Simulation summary

DFT (r2SCAN) predicts that Ta₃Nb₄Co₆ (No. 166) has a formation energy of -0.11 eV/atom.